Simulation summary

[CCSD(T)//ωB97X-D3(BJ)] gas-phase dissociative ionization e⁻ + Co(MeCp) → Co⁺ + MeCp + 2 e⁻ (remark: not checked against measurements; a large triples correction): 0 K thermochemical threshold energy = 10.72 eV
[ωB97M-V//ωB97X-D3(BJ)] non-resonant production of the fragment ion pair W⁻ + PH3⁺ by electron impact on gaseous W(PH3) (remark: not checked against measurements; includes a large, rough spin-orbit shift; a ground state's spin is unsure; the neutral has a lower form): 0 K thermochemical threshold energy = 9.76 eV
[r²SCAN-D4//ωB97X-D3(BJ)] gas-phase dissociative ionization e⁻ + Ta(NtBu)H → TaH⁺ + NtBu + 2 e⁻ (remark: not checked against measurements; a ground state's spin is unsure; lacks the spin-orbit correction): 0 K thermochemical threshold energy = 13.24 eV
[r²SCAN-D4//ωB97X-D3(BJ)] the gas-phase ion-pair formation e⁻ + Me2O → CH2OMe⁺ + H⁻ + e⁻, parent molecule: dimethyl ether (remark: not checked against measurements): 0 K thermochemical threshold energy = 10.35 eV
[r²SCAN-D4//ωB97X-D3(BJ)] gas-phase ion-pair formation e⁻ + SiH3(iBu) → SiH2(iBu)⁺ + H⁻ + e⁻ (remark: not checked against measurements): 0 K thermochemical threshold energy = 9.86 eV
[ωB97M-V//ωB97X-D3(BJ)] electron-induced ion-pair dissociation of gaseous RhCl(CO)2 into CO⁺ and RhCl(CO)⁻ (remark: not checked against measurements): 0 K thermochemical threshold energy = 13.13 eV
[CCSD(T)//ωB97X-D3(BJ)] dissociative electron attachment to gas-phase CF3CH2CF3 yielding CF3CHCF3⁻ + H, parent molecule: 1,1,1,3,3,3-hexafluoropropane (remark: not checked against measurements): 0 K thermochemical threshold energy = 1.94 eV
[CCSD(T)//ωB97X-D3(BJ)] the gas-phase ion-pair formation e⁻ + AlMe(NHMe) → AlMe⁺ + NHMe⁻ + e⁻ (remark: not checked against measurements): 0 K thermochemical threshold energy = 10.07 eV
[B2GP-PLYP-D3(BJ)//ωB97X-D3(BJ)] gas-phase dissociative electron attachment e⁻ + Mo(NtBu)H2 → MoH2⁻ + NtBu (remark: not checked against measurements): 0 K thermochemical threshold energy = 3.87 eV
[CCSD(T)//ωB97X-D3(BJ)] the gas-phase dissociative electron attachment e⁻ + GaF2(NH2) → GaF2⁻ + NH2 (remark: not checked against measurements): 0 K thermochemical threshold energy = 0.91 eV
[ωB97M-V//ωB97X-D3(BJ)] dissociative electron capture by gaseous BCl3(OH2) to give BCl2(OH2) + Cl⁻ (remark: not checked against measurements): 0 K thermochemical threshold energy = 1.49 eV
[r²SCAN-D4//ωB97X-D3(BJ)] gas-phase ion-pair formation e⁻ + SnCl2(NEtMe) → SnCl(NEtMe)⁺ + Cl⁻ + e⁻ (remark: not checked against measurements): 0 K thermochemical threshold energy = 6.50 eV